At the HSE06 level, Al at the Sn position neighboring Sb at the Sn position in rutile SnO₂ shows a (1+/0) charge transition level above the VBM of 0.45 eV and a (1+/0) charge transition level below the CBM of 2.40 eV.
At the r2SCAN with HSE06 band edges level, a La-on-Ag antisite defect in Ag1 La1 O1 Te1 in P4/nmm, tetragonal (in the growth that favours it most) shows an E_form (EF at midgap) of 3.80 eV.
According to r2SCAN, N on O's site next to a vacancy of Ga in InGaZnO4 in P2/m (an ordered alloy) (remark: the host may rearrange around N_O–v_Ga(0); the host may rearrange around v_Ga(0); v_Ga can rearrange into a lower defect) has a binding energy (N(O)⁰ + V(Ga)⁰ → (N(O)–V(Ga))⁰, positive means attraction) of 3.27 eV.
According to r2SCAN on a learned potential's paths, Fe migration by the vacancy mechanism in Fe4Ga in I4/m (path: the easiest) has a barrier height for migration of 0.39 eV.
At the r2SCAN level, Ge2 Ni1 Y3 Zn3 (101̄0) in P6̄2m, hexagonal (Y termination above Ge) shows a work function φ of 3.15 eV.
At the r2SCAN level, a random alloy of Zn0.125Mg0.875GeAs2 in I-42d shows an average nearest-neighbor distance d(Zn–As) of 2.50 Å and an average nearest-neighbor distance d(Mg–As) of 2.61 Å.
At the r2SCAN+rVV10 with HSE06 band edges level, S on Sn's site in Janus SnSeS in P3m1 (in the growth that favours it most) (remark: further charges may be stable) shows an E_form (EF at midgap) of 1.52 eV.
According to HSE06, Mn at the Al position in Ag1 Al1 Se1 Te1 in I2₁2₁2₁, orthorhombic has a (0/1-) charge transition level above the VBM of 0.46 eV and a (0/1-) charge transition level below the CBM of 1.61 eV.
According to r2SCAN with HSE06 band edges, a vacancy on the Ga sublattice in Ga4 Mg1 O7 in C2/c, monoclinic (site 8f at 0.12 0.44 0.71, in the growth that favours it most) has a ΔEf(q = +2) with the Fermi energy at the VBM of 2.97 eV, a ΔEf(q = +1) with the Fermi energy at the VBM of 3.95 eV, a ΔEf(q = 0) with the Fermi energy at the VBM of 5.46 eV, a ΔEf(q = -1) with the Fermi energy at the VBM of 7.10 eV, a ΔEf(q = -2) with the Fermi energy at the VBM of 9.49 eV and a ΔEf(q = -3) with the Fermi energy at the VBM of 12.55 eV.
At the r2SCAN level, Al1 S3 Y1 (100) in Pnma, orthorhombic (2 S termination above Y) shows a specific surface energy of 0.71 J m-2.
At the r2SCAN level, a dilute Se impurity in tetragonal W₅Si₃ (remark: it replaces Si; with a chemical potential of -0.47 eV for the replaced atom) shows a solution energy referenced to the solute's elemental chemical potential of 2.68 eV.
According to r2SCAN, Cu1 Fe1 Sb1 (101) in P4/nmm, tetragonal (Cu termination above Fe) has a directionally averaged tensile surface stress of -0.3 N/m.
At the r2SCAN with HSE06 band edges level, a Ga-on-As antisite defect in Al2 As2 Ga2 O9 in Pbam, orthorhombic (in the growth that favours it most) (remark: further charges may be stable) shows an E_form (EF at midgap) of 1.60 eV.
At the r2SCAN with HSE06 band edges level, interstitial Ag in Ag1 Se2 Y1 in P2₁2₁2₁, orthorhombic (in the growth that favours it most) shows a ΔEf(q = +1) with the Fermi energy at the VBM of -0.35 eV, a ΔEf(q = 0) with the Fermi energy at the VBM of 1.65 eV and a ΔEf(q = -1) with the Fermi energy at the VBM of 3.83 eV.
According to r2SCAN, Ir3 Si5 (101̄) in P2₁/c, monoclinic (4 Si termination above Ir) has a directionally averaged tensile surface stress of -0.1 N/m.
At the HSE06 level, Ag1 F8 H2 Sn1 in P1̄, triclinic shows a calculated electronic band gap of a single layer of 3.26 eV.
According to r2SCAN+rVV10, C3 N1 Y8 (011̄5) in R3̄m, rhombohedral (2 Y termination above 2 C and, on the other side, 2 Y termination above CN) has a mean surface energy γ of 1.18 J m-2 and a mean direction-averaged surface stress (tensile positive) of 0.9 N/m.
At the r2SCAN+U level, a chemically disordered alloy of Sr₂Mo₀.₇₅Ru₀.₂₅O₄ in I4/mmm, tetragonal (remark: One of its two starts of the spins gave no result, and may have been far lower, so its energies are only upper limits) shows an average nearest-neighbor distance d(Mo–O) of 2.00 Å and an average nearest-neighbor distance d(Ru–O) of 2.01 Å.
According to r2SCAN with HSE06 band edges, interstitial O in Ba2GaNbO6 in Fm-3m (remark: further charges may be stable) has an emission bandwidth at 300 K for hole capture by a center of charge -2 of 0.68 eV.
According to r2SCAN with HSE06 band edges, C at the O position in Li4 O5 U1 in I4/m, tetragonal (site 2b at 0 0 0.5, in the growth that favours it most) has a ΔEf(q = +4) with the Fermi energy at the VBM of -3.30 eV, a ΔEf(q = +3) with the Fermi energy at the VBM of -1.74 eV, a ΔEf(q = +1) with the Fermi energy at the VBM of 3.35 eV, a ΔEf(q = 0) with the Fermi energy at the VBM of 5.80 eV, a ΔEf(q = -1) with the Fermi energy at the VBM of 8.62 eV and a ΔEf(q = -2) with the Fermi energy at the VBM of 11.69 eV.
At the r2SCAN with HSE06 band edges level, Li at the Mg position in Al1 La3 Mg1 S7 in P6₃, hexagonal (remark: further charges may be stable) shows a (0/1-) charge transition level above the VBM of 0.38 eV and a (0/1-) charge transition level below the CBM of 2.99 eV.
According to r2SCAN+rVV10 with HSE06 band edges, a vacancy on the I sublattice in As1 Ca8 I4 P3 in R3̄m, rhombohedral (site 9d at 0.5 0 0.5) has an emission bandwidth at 300 K for hole capture by a center of charge 0 of 0.34 eV.
At the r2SCAN level, Al3 Ba4 Ge5 (101̄0) in P6̄m2, hexagonal (Al (out of AlGe₃) termination above Ge (out of Al₂Ge₂), a half layer of Ba and AlGe₃ and, on the other side, a half layer of Ba termination above Al₂Ge (out of Al₂Ge₂), 3 Ge (out of AlGe₃) and 4 Ba) shows a mean surface energy γ of 0.80 J m-2 and a mean direction-averaged surface stress (tensile positive) of 0.9 N/m.
At the HSE06 level, a chemically disordered alloy of (InₓGa₁₋ₓ)₂O₃ (x = 0.625) in R3̄c, rhombohedral shows a calculated electronic band gap of 3.08 eV.